DFT results

formula; system; theory; remark; result
a shorted capacitor of wurtzite Al0.67Sc0.33N (0001) between Si-ended CoSi2(111) electrodes; 8 cation planes thick, ordered alloy with zigzag chains of the rarer cation, fluorite-type CoSi2 strained to fit the film, abrupt single-domain model, polarized from bottom to top, with one N moved from the film's outermost layer into the electrode at the bottom interface, one per 83 Å², neutral cell, planes counted from the interface that the polarization points away from; r2SCAN+rVV10; "not checked against measurements; an electrode reconstructed"; "N(E_F) in cation plane 1 0.022 per eV per cation; N(E_F) in cation plane 2 0.0015 per eV per cation; N(E_F) in cation plane 3 0.00018 per eV per cation; N(E_F) in cation plane 4 4.1e-05 per eV per cation; N(E_F) in cation plane 5 0.00010 per eV per cation; N(E_F) in cation plane 6 0.00088 per eV per cation"
shorted Hf₀.₅Zr₀.₅O₂-based FeCAP (Pca21 phase, (111) orientation) with Ag(111) electrodes; fcc silver strained onto a cation-ordered film of 6 cation planes, sharp-interface monodomain model, polarization relative to the cubic CaF₂-type structure, first plane at the tail of the polarization vector; r2SCAN+rVV10; "not checked against measurements; the electrode is strained by up to 6.6%; an electrode reconstructed"; "N(E_F) in cation plane 1 0.017 per eV per cation; N(E_F) in cation plane 2 0.0011 per eV per cation; N(E_F) in cation plane 3 6e-05 per eV per cation; N(E_F) in cation plane 4 0.00015 per eV per cation; N(E_F) in cation plane 5 0.0029 per eV per cation; N(E_F) in cation plane 6 0.075 per eV per cation"
NbN/Al₀.₆₇Sc₀.₃₃N/NbN stack in short circuit ((0001)-oriented wurtzite film, Nb-terminated (111) electrodes); single-domain ordered alloy film of 8 cation planes, less abundant cation in zigzag chains, atomically sharp contacts to rock-salt NbN strained to the film, first plane at the interface P points away from; r2SCAN+rVV10; "not checked against measurements; the electrode is strained by up to 5.0%"; "N(E_F) in cation plane 1 0.044 per eV per cation; N(E_F) in cation plane 2 0.0035 per eV per cation; N(E_F) in cation plane 3 0.00044 per eV per cation; N(E_F) in cation plane 4 9.9e-05 per eV per cation; N(E_F) in cation plane 5 0.00029 per eV per cation; N(E_F) in cation plane 6 0.0020 per eV per cation"
MFM capacitor at V = 0 (film: Pca21 Hf₀.₅Zr₀.₅O₂ (001), both electrodes: IrO₂ (100) with O termination); 4 cation planes thick, ordered alloy, rutile IrO2 strained to fit the film, abrupt single-domain model, polarization counted from cubic fluorite, polarity named as it started, planes counted from the interface that the polarization points away from; r2SCAN+rVV10; "not checked against measurements; the film distorted out of its phase"; "N(E_F) in cation plane 1 0.052 per eV per cation; N(E_F) in cation plane 2 0.0030 per eV per cation; N(E_F) in cation plane 3 0.0031 per eV per cation; N(E_F) in cation plane 4 0.048 per eV per cation"
t-Hf₀.₅Zr₀.₅O₂(100) (space group P42/nmc) between Si-terminated CoSi₂(001) electrodes in short circuit; 8 cation planes thick, ordered alloy, clamped to the polar phase's lattice, pseudocubic indices, fourfold axis in the plane along the polar phase's long axis, fluorite-type CoSi2 strained to fit the film, abrupt single-domain model, planes counted from an interface, mean of both sides; r2SCAN+rVV10; "not checked against measurements; the electrode is strained by up to 5.1%; the film didn't stay uniform, so its phase and any polarization are only the starting ones"; "N(E_F) in cation plane 1 0.105 per eV per cation; N(E_F) in cation plane 2 0.0077 per eV per cation; N(E_F) in cation plane 3 0.000235 per eV per cation; N(E_F) in cation plane 4 2.7e-05 per eV per cation"
short-circuited Ir(001)/BaTiO₃(001)/Ir(001) capacitor with a tetragonal P4mm film; 16 cation planes thick, ending in TiO2 below and BaO above, fcc Ir strained to fit the film, abrupt single-domain model, polarized away from the top interface, planes counted from the interface that the polarization points away from; r2SCAN+rVV10; not checked against measurements; "N(E_F) in cation plane 1 0.057 per eV per cation; N(E_F) in cation plane 2 0.059 per eV per cation; N(E_F) in cation plane 3 0.00097 per eV per cation; N(E_F) in cation plane 4 0.054 per eV per cation; N(E_F) in cation plane 5 0.00088 per eV per cation; N(E_F) in cation plane 6 0.081 per eV per cation"
a shorted capacitor of polar (Pca21) ZrO2 (001) between IrAl(110) electrodes; 8 cation planes thick, CsCl-type IrAl strained to fit the film, abrupt single-domain model, polarization counted from cubic fluorite, planes counted from the interface that the polarization points away from; r2SCAN+rVV10; not checked against measurements; "N(E_F) in cation plane 1 0.052 per eV per cation; N(E_F) in cation plane 2 0.0020 per eV per cation; N(E_F) in cation plane 3 0.00014 per eV per cation; N(E_F) in cation plane 4 1.1e-05 per eV per cation; N(E_F) in cation plane 5 2.1e-05 per eV per cation; N(E_F) in cation plane 6 0.00026 per eV per cation"
TaC/Al₀.₆₇Sc₀.₃₃N/TaC stack in short circuit ((0001)-oriented wurtzite film, C-terminated (111) electrodes); single-domain ordered alloy film of 8 cation planes, less abundant cation in zigzag chains, atomically sharp contacts to rock-salt TaC strained to the film, first plane at the interface P points away from; r2SCAN+rVV10; not checked against measurements; "N(E_F) in cation plane 1 0.037 per eV per cation; N(E_F) in cation plane 2 0.0016 per eV per cation; N(E_F) in cation plane 3 0.00023 per eV per cation; N(E_F) in cation plane 4 2.6e-05 per eV per cation; N(E_F) in cation plane 5 3e-05 per eV per cation; N(E_F) in cation plane 6 0.00011 per eV per cation"